First-principles data

monoclinic Ga2S3 (space group Cc), (010) surface, 13.1 Å film; DFT (PBEsol); ionization energy 6.01 eV
scheelite-type strontium molybdate(VI) (space group I4₁/a, tetragonal), (001) surface, 9.1 Å film; DFT (PBEsol); ionization energy 7.21 eV
cubic dilithium sulfide(110) surface, 4.0 Å film; BLYP; ionization energy 4.99 eV
SnMgO2 (space group P4/nmm), (100) surface, 7.8 Å film; DFT (PBE); ionization energy 4.42 eV
HfSSe (space group P2/m, monoclinic), atomically thin sheet, 1 layer; rev-vdW-DF2; ionization energy 5.91 eV
germanium carbide, atomically thin sheet; DFT (PBEsol); ionization energy 4.94 eV
ordered Na₀.₅Li₀.₅Cl(110) surface (space group P4/mmm, tetragonal), 10.7 Å film; DFT (PBEsol); ionization energy 6.75 eV
alpha-Al2O3 (space group R-3c), (0001) surface, 8.8 Å film; PW91; ionization energy 6.58 eV
Bi₂Sb₄Se₆Te₃ (space group C2/m, monoclinic), atomically thin sheet, 1 layer; r2SCAN+D4; ionization energy 5.61 eV
BaThTe₄(110) surface (space group C2/m, monoclinic), 11.4 Å film; r2SCAN+D4; ionization energy 5.08 eV
rock-salt muriate of potash(001) surface, 12.5 Å film; r2SCAN meta-GGA; ionization energy 6.55 eV; vs measured: KCl (Fm-3m): ionisation energy 8.72 eV (photoelectric threshold)
antifluorite Li2Se (space group Fm-3m), (111) surface, 6.9 Å film; HSE06 hybrid DFT; ionization energy 5.28 eV
ordered Ga₀.₅Al₀.₅N(112̄0) surface (space group R3̄m, rhombohedral), 8.8 Å film; rSCAN; ionization energy 4.92 eV
WSeTe (space group Pm, monoclinic), atomically thin sheet, 1 layer; DFT (PBEsol); ionization energy 4.91 eV
PbIBr, sheet; HSE06 hybrid DFT; ionization energy 6.87 eV
Cd₅HgS₆(010) surface (space group Cm, monoclinic), 6.3 Å film; DFT-LDA; ionization energy 5.84 eV